Simulation summary

| formula | symmetry | theory | result |
|---|---|---|---|
| Ba$_8$Ni$_2$Cu | #12 | r2SCAN | states at the Fermi level per eV per atom of its element (Ba 5d) 0.64; states at the Fermi level per eV per atom of its element (Ni 3d) 0.16; states at the Fermi level per eV per atom of its element (Cu 3d) 0.038 |
| Cr$_5$Ge$_3$ | #140 | r2SCAN | states at the Fermi level per eV per atom of its element (Cr 3d) 0.71; states at the Fermi level per eV per atom of its element (Ge 4s) 0.074; states at the Fermi level per eV per atom of its element (Ge 4p) 0.32 |
| KSr$_3$Cu$_4$Cl$_{12}$ | #155 | r²SCAN+U+rVV10 | states at the Fermi level per eV per atom of its element (Sr 4d) 0.052; states at the Fermi level per eV per atom of its element (Cu 3d) 2.06; states at the Fermi level per eV per atom of its element (Cl 3p) 0.34 |
| CaAg$_4$Au$_8$ | #139 | r2SCAN | states at the Fermi level per eV per atom of its element (Ca 3d) 0.20; states at the Fermi level per eV per atom of its element (Ag 4d) 0.049; states at the Fermi level per eV per atom of its element (Au 5d) 0.060 |
| V$_6$GeSi | #200 | r2SCAN | states at the Fermi level per eV per atom of its element (V 3d) 1.34; states at the Fermi level per eV per atom of its element (Ge 4s) 0.016; states at the Fermi level per eV per atom of its element (Ge 4p) 0.17; states at the Fermi level per eV per atom of its element (Si 3p) 0.17 |
| Rh$_2$CrSn | #139 | r2SCAN | states at the Fermi level per eV per atom of its element (Rh 4d) 0.51; states at the Fermi level per eV per atom of its element (Cr 3d) 0.90; states at the Fermi level per eV per atom of its element (Sn 5s) 0.005; states at the Fermi level per eV per atom of its element (Sn 5p) 0.11 |
| Y3Au2In2 | Cmmm | r2SCAN | states at the Fermi level per eV per atom of its element (Y 4d) 0.78; states at the Fermi level per eV per atom of its element (Au 5d) 0.061; states at the Fermi level per eV per atom of its element (In 5s) 0.030; states at the Fermi level per eV per atom of its element (In 5p) 0.38 |
| Ba$_2$SnBiSb | #59 | r²SCAN+rVV10 | states at the Fermi level per eV per atom of its element (Sb 5p) 0.30 |
| Hf$_4$AuAl$_3$ | #25 | r2SCAN | states at the Fermi level per eV per atom of its element (Hf 5d) 1.03; states at the Fermi level per eV per atom of its element (Au 5d) 0.14; states at the Fermi level per eV per atom of its element (Al 3p) 0.22 |
| NiAs-type PtSn | P63/mmc | r2SCAN | states at the Fermi level per eV per atom of its element (Pt 5d) 0.22; states at the Fermi level per eV per atom of its element (Sn 5s) 0.063; states at the Fermi level per eV per atom of its element (Sn 5p) 0.35 |
| Zr$_6$MoIn | #148 | r2SCAN | states at the Fermi level per eV per atom of its element (Zr 4d) 0.98; states at the Fermi level per eV per atom of its element (Mo 4d) 0.79; states at the Fermi level per eV per atom of its element (In 5s) 0.028; states at the Fermi level per eV per atom of its element (In 5p) 0.22 |
| Y$_2$BiWO$_8$ | #65 | r2SCAN | states at the Fermi level per eV per atom of its element (Y 4d) 0.033; states at the Fermi level per eV per atom of its element (Bi 6s) 0.38; states at the Fermi level per eV per atom of its element (Bi 6p) 0.020; states at the Fermi level per eV per atom of its element (W 5d) 0.20; states at the Fermi level per eV per atom of its element (O 2p) 0.14 |
| Ti$_6$VZn$_5$ | #65 | r2SCAN | states at the Fermi level per eV per atom of its element (Ti 3d) 0.71; states at the Fermi level per eV per atom of its element (V 3d) 0.69; states at the Fermi level per eV per atom of its element (Zn 3d) 0.013 |
| EuCuOSe | #129 | r2SCAN | states at the Fermi level per eV per atom of its element (Eu 5d) 0.067; states at the Fermi level per eV per atom of its element (Eu 4f) 2.17; states at the Fermi level per eV per atom of its element (Cu 3d) 0.46; states at the Fermi level per eV per atom of its element (O 2p) 0.17; states at the Fermi level per eV per atom of its element (Se 4p) 0.63 |
| La3GdO | Pm-3m | r²SCAN+rVV10 | states at the Fermi level per eV per atom of its element (La 5d) 0.81; states at the Fermi level per eV per atom of its element (La 4f) 0.093; states at the Fermi level per eV per atom of its element (Gd 5d) 0.77; states at the Fermi level per eV per atom of its element (Gd 4f) 0.023; states at the Fermi level per eV per atom of its element (O 2p) 0.029 |
| CaAgZn$_2$ | #63 | r2SCAN | states at the Fermi level per eV per atom of its element (Ca 3d) 0.69; states at the Fermi level per eV per atom of its element (Ag 4d) 0.036; states at the Fermi level per eV per atom of its element (Zn 3d) 0.007 |
| Ca2Rh5B4 | Fmmm | r2SCAN | states at the Fermi level per eV per atom of its element (Ca 3d) 0.17; states at the Fermi level per eV per atom of its element (Rh 4d) 0.36; states at the Fermi level per eV per atom of its element (B 2p) 0.39 |
| La3PdCu2In3 | P-62m | r2SCAN | states at the Fermi level per eV per atom of its element (La 5d) 0.84; states at the Fermi level per eV per atom of its element (La 4f) 0.080; states at the Fermi level per eV per atom of its element (Pd 4d) 0.14; states at the Fermi level per eV per atom of its element (Cu 3d) 0.071; states at the Fermi level per eV per atom of its element (In 5s) 0.022; states at the Fermi level per eV per atom of its element (In 5p) 0.54 |
| SrCaSn | #194 | r2SCAN | states at the Fermi level per eV per atom of its element (Sr 4d) 0.13; states at the Fermi level per eV per atom of its element (Ca 3d) 0.045; states at the Fermi level per eV per atom of its element (Sn 5s) 0.001; states at the Fermi level per eV per atom of its element (Sn 5p) 0.043 |
| CaLa$_2$Cu | #123 | r2SCAN | states at the Fermi level per eV per atom of its element (Ca 3d) 0.52; states at the Fermi level per eV per atom of its element (La 5d) 1.04; states at the Fermi level per eV per atom of its element (La 4f) 0.098; states at the Fermi level per eV per atom of its element (Cu 3d) 0.17 |
| Sr$_2$RuPtIn$_4$ | #38 | r2SCAN | states at the Fermi level per eV per atom of its element (Sr 4d) 0.35; states at the Fermi level per eV per atom of its element (Ru 4d) 1.24; states at the Fermi level per eV per atom of its element (Pt 5d) 0.15; states at the Fermi level per eV per atom of its element (In 5s) 0.053; states at the Fermi level per eV per atom of its element (In 5p) 0.46 |
| Ca3Pt4As4 | Pmmm | r2SCAN | states at the Fermi level per eV per atom of its element (Ca 3d) 0.18; states at the Fermi level per eV per atom of its element (Pt 5d) 0.66; states at the Fermi level per eV per atom of its element (As 4s) 0.029; states at the Fermi level per eV per atom of its element (As 4p) 0.36 |
| CrTa$_4$S$_8$ | #194 | r2SCAN | states at the Fermi level per eV per atom of its element (Cr 3d) 0.25; states at the Fermi level per eV per atom of its element (Ta 5d) 0.48; states at the Fermi level per eV per atom of its element (S 3p) 0.066 |
| B82-Zr$_2$Al | #194 | r2SCAN | states at the Fermi level per eV per atom of its element (Zr 4d) 1.08; states at the Fermi level per eV per atom of its element (Al 3p) 0.20 |